Calculated properties

electron-induced heterolytic dissociation Ir(SiH3)(CO)4 → Ir(CO)4⁻ + SiH3⁺ in the gas phase
functional: r²SCAN-D4//ωB97X-D3(BJ)
remark: not checked against measurements
thermochemical threshold Eth(0 K): 8.01 eV

the gas-phase dissociative ionization e⁻ + Ru(dmbd)(CO) → Ru(CO)⁺ + dmbd + 2 e⁻, dmbd: 2,3-dimethylbutadiene
functional: r²SCAN-D4//ωB97X-D3(BJ)
remark: not checked against measurements
thermochemical threshold Eth(0 K): 10.55 eV